First-principles data

compound, case, theory, remark, result
amorphous SiO2 with 4.1 OH per nm², "reaction MoOF4 → MoOF3* + F* at a full inhibitor layer of bis(dimethylamino)dimethylsilane (bound by SiMe2(NMe2)2 + H* → SiC4H12N* + C2H7N; 2.1 per nm²), 1.45 nm² cell", optB88-vdW//r2SCAN+rVV10, "not checked against measurements; a product has no bond to the surface, and might desorb; one patch of a glass that a learned potential made; the slab has a lower form", "reaction energy with the products still adsorbed, referenced to the separated reactants -0.78 eV"
amorphous InGaZnO4, "reaction In-O + H2O → In-OH + H-O of one molecule with one In-O bond, at one 2.19 Å bond picked as typical, with the attacked In bonded to 6 O, and the leaving O to 4 In at angles of 108°, 112° and 139° to the bond", rev-vdW-DF2 on r2SCAN+rVV10 geometries, "barely checked against measurements; a learned potential made the glass; other bonds change too; probably about 0.2 eV too low, to judge by coupled cluster on molecules; the search is unsure in glasses with a metal; includes the molecule's move from another atom, where it may react more easily; the attacked bond doesn't fully break", ΔE‡ relative to the molecule's lowest minimum beside the bond 1.03 eV